Ruddlesden–Popper (RP) compound Sr4Hf3O10, stress-free, space group P21/c, the ideal Ruddlesden-Popper cell's axes a ≤ b, single domain at 0 K and fixed strain
functional: LDA
remark: not checked against measurements; the Ruddlesden-Popper cell can't hold tilts that may lower it
b-axis relative permittivity between −1 and +1 MV/cm: 27.1
P_ind along b at 1 MV/cm: 2.31 μC cm⁻²
energy storage density at 1 MV/cm along b: 1.16 J/cm³

Bi-substituted anatase TiO2 with 2 Bi on the Ti sublattice and 1 vacancy on the O sublattice per 8 f.u., stress-free P-1 cell, most stable atomic arrangement found, axes from the ideal anatase lattice (a ≤ b), evaluated for a single domain at 0 K with strain clamped
functional: r²SCAN+rVV10 with PBEsol's Born charges and ε∞
remark: this method missed its lab check; the anatase cell is probably only metastable
b-axis relative permittivity between −1 and +1 MV/cm: 34.5
P_ind along b at 1 MV/cm: 2.97 μC cm⁻²
energy storage density at 1 MV/cm along b: 1.49 J/cm³

rutile TiO2 with 2 Al_Ti and 1 V_O per 16-f.u. cell, MoO2-clamped (101) epitaxial film, most stable arrangement identified, space group P1, ideal rutile axis convention, fixed-strain monodomain values at 0 K
functional: r²SCAN+rVV10 with PBEsol's Born charges and ε∞
remark: this method missed its lab check; the rutile cell can't hold a distortion that may lower it; for one orientation of the dopants; seems to include a switch that may be irreversible; the cell is polar, so this may be a frozen ferroelectric's response; undoped rutile TiO2 comes out much too soft
out-of-plane dielectric constant between fields of ±1 MV/cm: 152
induced out-of-plane polarisation at a field of 1 MV/cm, in the stiffer sense: 8.47 μC cm⁻²
out-of-plane Wst at 1 MV/cm (stiffer field polarity): 4.12 J/cm³

rutile TiO2 supercell (8 formula units) with 2 Sc and 1 Mo substituting for Ti atoms, lowest-energy config. found, zero-stress cell, s.g. Imm2, ideal-rutile axes a ≤ b, monodomain, const. strain, 0 K
functional: r²SCAN+rVV10 with PBEsol's Born charges and ε∞
remark: this method missed its lab check; the cell is polar, so this may be a frozen ferroelectric's response; undoped rutile TiO2 comes out much too soft
b-axis relative permittivity between −1 and +1 MV/cm: 52.6
b-axis induced polarization at E = 1 MV/cm (stiffer bias polarity): 4.55 μC cm⁻²
stored energy density U under an electric field of 1 MV/cm in the less polarizable sense along b: 2.25 J/cm³
induced polarization ΔP at E = 1 MV/cm in the more polarizable sense of b: 4.60 μC cm⁻²
charged energy density for a b-axis field of 1 MV/cm with the dielectrically softer polarity: 2.28 J/cm³

Ca-doped BaTiO3 perovskite (6 Ca replacing Ba per 8 f.u.), single SQS realization, relaxed to zero stress then held at constant strain, P42mc symmetry, a ≤ b ≤ c in the pseudocubic frame, monodomain state at 0 K
functional: PBEsol
remark: the same calculation in r2SCAN+rVV10 missed its lab check; the perovskite cell's tilts and polarity may come from its cation order; the cell is polar, so this may be a frozen ferroelectric's response
b-axis relative permittivity between −1 and +1 MV/cm: 159
P_ind along b at 1 MV/cm: 14.00 μC cm⁻²
energy storage density at 1 MV/cm along b: 5.86 J/cm³

perovskite modification of KTaO3, (001) film at +3% biaxial strain, space group Amm2, pseudocubic axes a ≤ b, single domain at 0 K and fixed strain
functional: r²SCAN+rVV10 with PBEsol's Born charges and ε∞
remark: this method missed its lab check; the soft mode is very sensitive to the pseudopotentials
out-of-plane dielectric constant between fields of ±1 MV/cm: 35.4
P(1 MV/cm) − P(0) along the film normal: 3.04 μC cm⁻²
dielectric energy storage density under a field of 1 MV/cm perpendicular to the film: 1.53 J/cm³

a (101) superlattice of rutile TiO2 and ZrO2, 1 and 1 cation planes in turn, stress-free, space group Pc, the ideal rutile cell's axes, single domain at 0 K and fixed strain
functional: LDA
remark: the same calculation in r2SCAN+rVV10 missed its lab check; the cell is polar, so this may be a frozen ferroelectric's response; undoped rutile TiO2 comes out much too soft
effective dielectric permittivity across the layers for a field swing of ±1 MV/cm: 62.5
polarization induced by 1 MV/cm (normal to the layers, in the stiffer sense): 5.44 μC/cm²
energy density stored at 1 MV/cm (normal to the layers, in the stiffer sense): 2.68 J/cm³
polarization induced by 1 MV/cm (normal to the layers, in the softer sense): 5.45 μC/cm²
energy density stored at 1 MV/cm (normal to the layers, in the softer sense): 2.69 J/cm³

rutile TiO2 with 2 Al_Ti and 1 V_O per 16-f.u. cell, lowest arrangement found, (110) film strained 50% of the way to the lattice of SnO2, space group Cm, the ideal rutile cell's axes a ≤ b, single domain at 0 K and fixed strain
functional: PBEsol
remark: the same calculation in r2SCAN+rVV10 missed its lab check; the rutile cell can't hold a distortion that may lower it; for one orientation of the dopants; the cell is polar, so this may be a frozen ferroelectric's response; undoped rutile TiO2 comes out much too soft
out-of-plane dielectric constant between fields of ±1 MV/cm: 42.3
induced out-of-plane polarisation at a field of 1 MV/cm, in the stiffer sense: 3.64 μC cm⁻²
out-of-plane Wst at 1 MV/cm (stiffer field polarity): 1.81 J/cm³

rutile-structured TiO2, (100) film at -1% biaxial strain, space group Pnnm, the ideal rutile cell's axes, single domain at 0 K and fixed strain
functional: LDA
remark: the same calculation in r2SCAN+rVV10 missed its lab check; undoped rutile TiO2 comes out much too soft
out-of-plane dielectric constant between fields of ±1 MV/cm: 167
P(1 MV/cm) − P(0) along the film normal: 14.72 μC cm⁻²
dielectric energy storage density under a field of 1 MV/cm perpendicular to the film: 6.95 J/cm³

Ba-doped SrHfO3 perovskite (2 Ba replacing Sr per 8 f.u.), single SQS realization, relaxed to zero stress then held at constant strain, P21/m symmetry, a ≤ b ≤ c in the pseudocubic frame, monodomain state at 0 K
functional: LDA
remark: not checked against measurements
b-axis relative permittivity between −1 and +1 MV/cm: 32.7
P_ind along b at 1 MV/cm: 2.81 μC cm⁻²
energy storage density at 1 MV/cm along b: 1.40 J/cm³

(110)-stacked superlattice of perovskite-structured SrTiO3 and SrZrO3, 1 and 1 cation planes in turn, stress-free, space group P21, pseudocubic axes a ≤ b, single domain at 0 K and fixed strain
functional: PBEsol
remark: the same calculation in r2SCAN+rVV10 missed its lab check; the cell is polar, so this may be a frozen ferroelectric's response; omits the quantum motion that keeps real SrTiO3 non-polar
effective dielectric permittivity across the layers for a field swing of ±1 MV/cm: 64.6
induced polarization perpendicular to the layers at E = 1 MV/cm: 5.63 μC cm⁻²
energy stored per unit volume at 1 MV/cm along the layer normal: 2.83 J/cm³

rutile TiO2–SnO2 with (100) superlattice ordering, 2 and 1 cation planes in turn, stress-free, space group Pnn2, the ideal rutile cell's axes, single domain at 0 K and fixed strain
functional: PBEsol
remark: the same calculation in r2SCAN+rVV10 missed its lab check; the rutile cell can't hold a distortion that may lower it; functionals disagree on how polar it is; the cell is polar, so this may be a frozen ferroelectric's response; undoped rutile TiO2 comes out much too soft
effective dielectric permittivity across the layers for a field swing of ±1 MV/cm: 31.2
induced polarization perpendicular to the layers at E = 1 MV/cm: 2.67 μC cm⁻²
energy stored per unit volume at 1 MV/cm along the layer normal: 1.34 J/cm³

rocksalt MgO with 2 Mg replaced by Be in a supercell of 16 formula units, one quasi-random cell, (111) film at -1% biaxial strain, space group P1, pseudocubic axes a ≤ b ≤ c, single domain at 0 K and fixed strain
functional: r²SCAN+rVV10 with PBEsol's Born charges and ε∞
remark: not checked against measurements; r2SCAN+rVV10 misses the rise in permittivity seen in real (Be,Mg)O films
out-of-plane dielectric constant between fields of ±1 MV/cm: 9.30
P(1 MV/cm) − P(0) along the film normal: 0.74 μC cm⁻²
dielectric energy storage density under a field of 1 MV/cm perpendicular to the film: 0.37 J/cm³

rutile-structured TiO2, (100) film strained 50% of the way to the lattice of IrO2, space group Pnn2, the ideal rutile cell's axes, single domain at 0 K and fixed strain
functional: PBEsol
remark: the same calculation in r2SCAN+rVV10 missed its lab check; functionals give different space groups; the cell is polar, so this may be a frozen ferroelectric's response; undoped rutile TiO2 comes out much too soft
out-of-plane dielectric constant between fields of ±1 MV/cm: 136
P(1 MV/cm) − P(0) along the film normal: 11.96 μC cm⁻²
dielectric energy storage density under a field of 1 MV/cm perpendicular to the film: 6.09 J/cm³

perovskite SrHfO3 with 1 La for Sr and 1 N for O in 8 formula units, lowest arrangement found, stress-free, space group Pm, pseudocubic axes a ≤ b ≤ c, single domain at 0 K and fixed strain
functional: PBEsol
remark: not checked against measurements; the cell is polar, so this may be a frozen ferroelectric's response
εr along c between E = −1 and +1 MV/cm: 33.4
c-axis induced polarization at E = 1 MV/cm: 2.87 μC cm⁻²
Wst (1 MV/cm, E ∥ c): 1.44 J/cm³

TiO2 (structure type: anatase), (001) film clamped to the lattice of LaNiO3, space group I41/amd, the ideal anatase cell's axes a ≤ b, single domain at 0 K and fixed strain
functional: r²SCAN+rVV10 with PBEsol's Born charges and ε∞
remark: this method missed its lab check
out-of-plane dielectric constant between fields of ±1 MV/cm: 27.5
P(1 MV/cm) − P(0) along the film normal: 2.34 μC cm⁻²
dielectric energy storage density under a field of 1 MV/cm perpendicular to the film: 1.16 J/cm³